Simulation summary

When the Ti3Sc (001) surface in Cmcm (7.0 Å thick film) is calculated with DFT (LDA), the density of states within about 0.2 eV of the Fermi level is 1.932 states/eV per atom. We ran DFT (r2SCAN) on Sc-site Y in AlZnSc2 in P4/mmm (6.25% Y substitution) and found that its lattice constant a is 3.348 Å, its lattice constant c is 6.833 Å, its mean distance from the doped site to its 14 nearest neighbours is 3.160 Å and its change in volume per atom is 1.281 %. When the Ba4GeBr4 (110) surface in C2/m (13.5 Å thick film) is calculated with PET-MAD-S 1.6 (machine-learned potential), the surface energy is 0.48 J/m2. We ran DFT (r2SCAN) on a neutral Pd vacancy (site 2 of 5) in ScVPd14 in P4/mmm (32-atom cell, from the pure elements) and found that its defect formation energy is 1.03 eV. We ran DFT (r2SCAN) on Si-site Se (site 4 of 4) in SiO2 in C2 (25% Se substitution) and found that its calculated widest gap near the Fermi level is 4.776 eV and its calculated gap between filled and empty levels is 4.776 eV. Experimentally, undoped SiO2 (phase not stated) has a band gap of 9.0 eV (indirect). We ran DFT (r2SCAN) on the (110) surface of PtAu5Ag4 in P4/mmm (8.1 Å film) (remark: doubtful) and found that its density of states within about 0.2 eV of the Fermi level is 0.366 states/eV per atom. We ran DFT (r2SCAN) on Co2AlNb in I-4m2 and found that its calculated band gap is 0.00 eV. We ran DFT (PBEsol) on neutral Pd on the Y site in Ga2PdY in Cmcm (supercell size: 32 atoms, reference: pure elements) and found that its defect formation energy is 2.21 eV. When neutral As on the Sb site (site 2 of 2) in Ga7As5Sb2 in P1 (supercell size: 28 atoms, reference: pure elements) is calculated with DFT (PBEsol), the defect formation energy is -0.45 eV. We ran HLE16 on the PbMnTeO6 (11-20) surface in P312 (10.2 Å thick film) (remark: not the ground state) and found that its electron affinity is 7.55 eV. We ran DFT (r2SCAN) on Bi3In2Sb in P-6m2 and found that its density is 8.875 g/cm³, its mean distance to the nearest neighbour is 3.238 Å, its mean distance from Bi to its 11 nearest neighbours is 3.493 Å and its mean distance from Sb to its 11 nearest neighbours is 3.486 Å. We ran DFT (r2SCAN) on Ge substituting for C (next to 4 W) in W2TiSiC4 in P3m1 (1 in 16) and found that its substitution energy is 1.93 eV. We ran r²SCAN+rVV10 on Ni-site Cu in NiZrSi in P4/nmm (1/8 substitution) and found that its substitution energy is 0.58 eV. When InAg6SrBa in P3m1 is calculated with hybrid DFT (HSE06), the density of states within about 0.4 eV of the Fermi level is 0.369 states/eV per atom, the highest zone-centre vibration of the computed cell is 131.2 cm⁻¹ and the energy of mixing from Sr2Ag6In and Ba2Ag6In in the P-3m1 structure is 2.365 meV/atom. When the TlLaSSe (11-20) surface in R3m (6.4 Å thick film) is calculated with hybrid DFT (HSE06), the ionization energy is 4.60 eV. We ran DFT (PBEsol) on Lu substituting for Sc (site 2 of 2) in Sc4ZnC2Bi in P-6m2 (1 in 16) and found that its density of states within about 0.4 eV of the Fermi level is 0.571 states/eV per atom. We ran DFT (r2SCAN) on the (110) surface of ScZr4Ru5 in P4/mmm (9.1 Å film) and found that its density of states within about 0.2 eV of the Fermi level is 0.833 states/eV per atom. When Ge-site Ga in Al3PdCa3Ge2 in P31m (1/6 substitution) is calculated with DFT (PBEsol), the density of states within about 0.4 eV of the Fermi level is 0.412 states/eV per atom. When the BiSnNi (11-20) surface in R-3m (8.5 Å thick film) is calculated with hybrid DFT (HSE06), the work function is 4.41 eV. We ran DFT (r2SCAN) on Al2Li2SeS3 in C2 and found that its energy of mixing from LiAlS2 and LiAlSe2 in the I-42d structure is 4.077 meV/atom. When BiNi2Sc2Sb in R3m is calculated with PET-OMat-S (machine-learned potential), the bulk modulus is 96 GPa. We ran DFT (PBEsol) on Co substituting for Tl in Na2YTlBr6 in R3 (1 in 4) and found that its net spin moment of the cell is 2 μB and its largest spin moment on one atom is 1.885 μB. When Rh3YP in I4mm is calculated with DFT (PBEsol), the density of states within about 0.4 eV of the Fermi level is 0.628 states/eV per atom. When Cr12CoRu3 in Fm-3 is calculated with DFT (PBEsol), the calculated band gap is 0.00 eV.